Calculated properties

Task: estimate the r²SCAN result for In4Ga2N3As3 [#156] (under biaxial strain of +1.5% in the (0001) plane).
Answer: volume 20.3 Å³/atom